First-principles data

At the SevenNet-0 (machine-learned potential) level, a Hf-for-Ta substitution in hexagonal ordered Ta$_{0.5}$Nb$_{0.5}$P (P$\bar{6}$m2, no. 187) (1 in 9) shows a substitution energy of -0.59 eV.
At the DFT (PBEsol) level, orthorhombic PtPd$_{3}$Ni$_{2}$Si$_{3}$ (Amm2, no. 38) (remark: without LO-TO splitting) shows a highest zone-center phonon of 404 cm-1.
According to DFT (PBE), the (100) surface of HgTeWO6 (P-421m) (5.3 Å film) has an electron affinity of 4.33 eV.
At the DFT (PBEsol) level, a neutral Ge vacancy in beta-Ge3N4 (P63/m) (28-atom cell) (remark: doubtful) shows a largest spin moment on one atom of 0.696 μB.
At the PBE+D3(BJ) level, an As-for-S substitution (site 2 of 3) in trigonal Hf$_{2}$ZrS$_{6}$ (P$\bar{3}$m1, no. 164) (1 in 24) (remark: doubtful: the moment doesn't fit the electron count, so bands are partly filled on this k-mesh) shows a calculated gap between filled and empty levels of 0.000 eV.
According to r2SCAN meta-GGA, a Sb-for-Te substitution in monoclinic ordered PtS$_{0.5}$SeTe$_{0.5}$ (Pm, no. 6) (1 in 4) has a density of states within about 0.4 eV of the Fermi level of 0.237 states/eV per atom.
According to RPBE, a two-dimensional crystal of α-GeSe (Pnma, no. 62) (1 layer) (remark: doubtful) has a hole mass (harmonic mean over directions) of 0.184 m_e.
According to DFT (PBEsol), a Si-for-Mn substitution in cubic Ir$_{4}$Mn$_{3}$Al (Im$\bar{3}$m, no. 229) (1 in 12) has a lattice constant a of 5.989 Å, a mean distance from the doped site to its 8 nearest neighbours of 2.545 Å and a change in volume per atom of -0.185 %.
At the DFT (PBEsol) level, Mg2ZnCd3O6 (Cm) shows an electron effective mass of 0.17 m_e.
At the DFT (PBEsol) level, the (11-20) surface of InGaNSb (R3m) (7.7 Å film) shows a surface energy of 0.34 J/m2.
Measurements on undoped BeTe (zinc blende, F-43m) find a band gap of 2.8 eV (300 K, indirect, optical reflection). At the PBE+D3(BJ) level, a Bi-for-Te substitution in wurtzite BeTe (5.56% Bi) shows a calculated widest gap near the Fermi level of 1.873 eV and a calculated gap between filled and empty levels of 0.000 eV.
In experiments on Si0.5Ge0.5 (alloy, amorphous), the optical gap is 1.45 eV (film, hydrogenated a-Si,Ge:H, about 50 at.% Ge, glow discharge, Tauc plot). At the HSE06@PBE level, zinc-blende Si$_{0.5}$Ge$_{0.5}$ shows a calculated band gap of 1.09 eV.
According to r2SCAN meta-GGA, CrB-type ZrNi(001) surface (10.2 Å film) has a work function of 3.89 eV.
At the DFT (PBEsol) level, tetragonal Th$_{2}$Al(101) surface (I4/mcm, no. 140) (6.7 Å film) shows a work function of 3.31 eV.
According to SevenNet-l3i5 (machine-learned potential), the (11-20) surface of InAlPSb (R3m) (8.6 Å film) has a surface energy of 0.54 J/m2.
At the DFT (PBE) level, a neutral Se vacancy (next to 3 Sn) in a sheet of PbSnSe$_{2}$Te (35-atom cell, from the pure elements) shows a formation energy of 0.61 eV.
At the PBE+D3(BJ) level, Mg2CdZnO4 (R-3m) (remark: doubtful) shows a hole mass (harmonic mean over directions) of 1.159 m_e.
According to DFT (PBE), a (001)-oriented surface of reidite (ZrSiO$_{4}$) (I4$_{1}$/a, no. 88) (10.6 Å film) has a surface energy of 0.84 J/m2.
At the DFT (PBEsol) level, a neutral Li vacancy in hexagonal Li$_{3}$Mg$_{3}$Hg$_{2}$ (P$\bar{6}$m2, no. 187) (24-atom cell) (remark: doubtful) shows a density of states within about 0.4 eV of the Fermi level of 0.357 states/eV per atom.
According to PET-MAD-S 1.6+D3(BJ) (machine-learned potential), a two-dimensional crystal of HfPtS$_{4}$ has a formation energy of -1.10 eV/atom.
According to optB86b-vdW, an As-for-Si substitution (site 9 of 9) in monoclinic CSi$_{3}$ (Pm, no. 6) (1 in 18) has a density of states within about 0.4 eV of the Fermi level of 0.165 states/eV per atom.
According to DFT-LDA, tetragonal In$_{3}$P$_{2}$Sb(100) surface (I$\bar{4}$m2, no. 119) (6.5 Å film) has an ionization potential of 4.90 eV.
At the r2SCAN meta-GGA level, monoclinic W$_{2}$PN$_{3}$ (Cm, no. 8) shows a volume of 11.0 Å³/atom.
According to HSE06@PBE, trigonal ordered KPbP$_{0.5}$Sb$_{0.5}$(11$\bar{2}$0) surface (P3m1, no. 156) (8.9 Å film) has an electron affinity of 3.09 eV.